Zn2Si2As3P (space group C2) by HSE → calculated band gap 1.77 eV
AlAsO₃ (space group #62) by HSE → calculated band gap 4.89 eV
LaSeBr (space group #14) by HSE → calculated band gap 3.21 eV
Cu₄ZrTe₄ (space group #215) by HSE → calculated band gap 2.03 eV
CuNpSe₂ (space group #14) by HSE → calculated band gap 1.28 eV
ordered MgSe₀.₈S₀.₂ (space group #119) by HSEsol → calculated band gap 3.63 eV
MnIrBr6 (space group R-3) by HSE → calculated band gap 0.00 eV
Pt₂Te₃ (space group #166) by LDA → calculated band gap 0.00 eV